Task: estimate the HSE06-D3(BJ)//r2SCAN+rVV10 result for the reaction SnI3* + F* + SiI4(g) → SnI4* + SiFI3(g) at a top Sn atom (originally bonded to 6 F) on (001) facet of SnF₄ (1.65 nm² supercell) (remark: not checked against measurements; a state may be metastable).
Answer: ΔE of ligand uptake -0.83 eV

Q: What does HSE06-D3(BJ)//r2SCAN+rVV10 give for the reaction Al(SCH3)* + F* + CH3SH(g) → Al(SCH3)2* + HF(g) at a top Al atom (originally bonded to 3 F and 3 O) on fluorinated α-phase Al₂O₃(0001) with 10.2 F per square nanometre (reconstructed surface, 1.37 nm² cell) (remark: not checked against measurements; the surface has many rebuilt forms, and lower ones may exist)?
A: The ΔE of ligand uptake is 0.31 eV.